Calculated properties

[r2SCAN+U] U₂(C₂O₄)F₆·2H₂O (C2/c, #15): average on-site IFC (U) = 338 N/m, average on-site IFC (H) = 272 N/m, average on-site IFC (C) = 881 N/m, average on-site IFC (O) = 483 N/m, average on-site IFC (F) = 93 N/m
[r2SCAN + SOC] CaP₂ (P2₁/c, #14), CB electrons (remark: The undoped crystal's own electrons and holes change the coefficient by 10 μV/K or more up to 10¹⁸ per cm³ at 900 K, and the second set's often at heavier doping and lower temperature too. Those values hang on the gap, and on giving electrons and holes the same relaxation time. r2SCAN usually makes a gap too narrow. HSE06 gives these bands a gap of 1.52 eV): absolute Seebeck coefficient S(T = 300 K) at doping level N = 1e+18 cm⁻³ = -550 μV K⁻¹, absolute Seebeck coefficient S(T = 300 K) at doping level N = 1e+19 cm⁻³ = -354 μV K⁻¹, absolute Seebeck coefficient S(T = 300 K) at doping level N = 1e+20 cm⁻³ = -175 μV K⁻¹, absolute Seebeck coefficient S(T = 300 K) at doping level N = 1e+21 cm⁻³ = -63 μV K⁻¹
[HSE06 + SOC] HfAuIn (F-43m), electrons: absolute Seebeck coefficient S(T = 900 K) at doping level N = 1e+18 cm⁻³ = -208 μV K⁻¹, absolute Seebeck coefficient S(T = 900 K) at doping level N = 1e+19 cm⁻³ = -307 μV K⁻¹, absolute Seebeck coefficient S(T = 900 K) at doping level N = 1e+20 cm⁻³ = -242 μV K⁻¹, absolute Seebeck coefficient S(T = 900 K) at doping level N = 1e+21 cm⁻³ = -91 μV K⁻¹
[r2SCAN+U and HSE06] Mn₃CrO₈ (P6₃mc, #186): C11 = 304 GPa, C12 = 104 GPa, C13 = 93.3 GPa, C33 = 228 GPa, C44 = 60.1 GPa
[HSE06 + SOC] TiNiSi-type TiPtGe: carrier concentration n = p in the undoped material at 300 K = 5.9e+19 per cm³, carrier concentration n = p in the undoped material at 600 K = 1.6e+20 per cm³, carrier concentration n = p in the undoped material at 900 K = 3.2e+20 per cm³
[r2SCAN] PbZrS₃ (Pnma, #62): one-dimensional r.m.s. amplitude of vibration of lead atoms at 0 K = 0.044 Å, one-dimensional r.m.s. amplitude of vibration of zirconium atoms at 0 K = 0.042 Å, one-dimensional r.m.s. amplitude of vibration of sulfur atoms at 0 K = 0.053 Å
[r2SCAN] WRu₃ (P6̄m2, #187): W-projected mean phonon frequency = 135 cm-1, Ru-projected mean phonon frequency = 179 cm-1
[HSE06] Ba2FeV2O8(OH) (P21/m): ε_∞ = 3.71, refractive index = 1.92, Δn = 0.084, reflectivity below the band gap = 0.100, optical polarizability = 23.3 Å³ per formula unit